According to PBEsol on HSE06 bands+SOC, tetragonal Si5C3 [I-42m, #121] (+1.5% [001] uniaxial strain) (remark: doubtful) has a direction-averaged μe at 300 K of 2496 cm²/(V s), a μe along the stress axis at 300 K of 1500 cm²/(V s), an average electron mobility perpendicular to the stress at 300 K of 2994 cm²/(V s), an isotropically averaged hole mobility (T = 300 K) of 227.8 cm²/(V s), a longitudinal hole mobility μh (along the stress, T = 300 K) of 166.2 cm²/(V s) and a 300 K mobility of holes averaged over directions perpendicular to the stress of 258.6 cm²/(V s).
According to DFT-r2SCAN, LaLuCu2O2Se2 [P4mm] has an a-axis lattice constant of 3.933 Å, a length of lattice vector c of 8.774 Å, a density of 7.721 g/cm3, a mean nearest-neighbour (NN) spacing of 2.370 Å, a shortest Lu–neighbor distance in the first coordination shell of 2.207 Å and a longest center-to-vertex distance in the Lu coordination polyhedron of 2.207 Å.
According to DFT-HSE06, In2SnS [R-3m] has a lowest ω_opt(Γ) (< 0 if imaginary) of 67.99 cm-1.
At the rVV10 level, monoclinic ordered Hf0.2Ti0.8S2 [C2/m, #12] (biaxial ε∥ = +1.6%, (001) plane) (remark: without LO-TO splitting) shows a highest phonon wavenumber at q = 0 (without LO–TO splitting) of 345 cm-1.
At the DFT-r2SCAN level, trigonal GaAl2BN4 [P3m1, #156] shows an E_form of -1.04 eV atom⁻¹.
According to DFT (LDA), tetragonal silver aluminum tin telluride (AgAlSnTe4) [I-4, #82] has a C13 of 28.49 GPa, a C33 of 50.28 GPa, a C44 of 25.23 GPa, a Poisson's ratio (Voigt–Reuss–Hill average) of 0.281, a vL (polycrystal) of 3.128 km s⁻¹ and a transverse elastic wave velocity in the polycrystal of 1.727 km s⁻¹.
At the DFT-HSE06 level, tetragonal AlB2N3 [I-4m2, #119] (pressure: 3 GPa) shows a computed lowest direct band-gap energy E_dir of 5.069 eV.
According to r2SCAN+D4, hexagonal gold lanthanum oxide (AuLaO2) [P63/mmc, #194] (remark: without LO-TO splitting) has a highest phonon wavenumber at q = 0 (without LO–TO splitting) of 424 cm-1.
At the DFT-r2SCAN level, orthorhombic K4Br2IClF4 [Amm2, #38] shows a me* of 1.25 m0.
At the DFT-r2SCAN level, trigonal In3PSb2 [P3m1, #156] shows an a-axis lattice constant of 4.484 Å, a length of lattice vector c of 11.01 Å, a density of 5.362 g/cm3 and a mean nearest-neighbour (NN) spacing of 2.696 Å.
According to mBEEF, ZrGa2Al3 [P-4m2] has a DOS within ~0.4 eV of EF of 0.385 states/eV per atom.
According to r2SCAN+rVV10, NbTaSnSe6 [P3m1] has a density of 6.799 g/cm3, a mean nearest-neighbour (NN) spacing of 2.632 Å, an a-axis lattice constant of 3.612 Å, a length of lattice vector c of 18.73 Å and a ⟨dNN⟩ (Nb site, 6-fold coordination) of 2.624 Å.
At the HISS level, AgCu5 [P4/mmm] (at 5 GPa) shows a DOS within ~0.2 eV of EF of 0.215 states/eV per atom.
According to PET-MAD-S 1.6 (machine-learned potential), CsLi2P [R-3m] has a lowest ω_opt(Γ) (< 0 if imaginary) of 47.86 cm-1, an average lattice thermal conductivity at 300 K of 2.750 W/(m·K), a lattice thermal conductivity κ⊥ (normal to c) at 300 K of 3.652 W/(m·K), a lattice thermal conductivity parallel to c (300 K) of 0.947 W/(m·K) and a lattice thermal conductivity (κxx + κyy + κzz)/3 at 300 K with one isotope per element of 2.853 W/(m·K).
At the DFT-r2SCAN level, Co2HfSi2 [I4/mmm] (remark: without LO-TO splitting) shows a highest phonon wavenumber at q = 0 (without LO–TO splitting) of 536 cm-1.
At the DFT-r2SCAN level, tetragonal scandium zirconium magnesium nitride (ScZr2MgN) [P4/mmm, #123] (biaxial ε∥ = +1.6%, (001) plane) shows a volume per atom of 18.7 Å³/atom.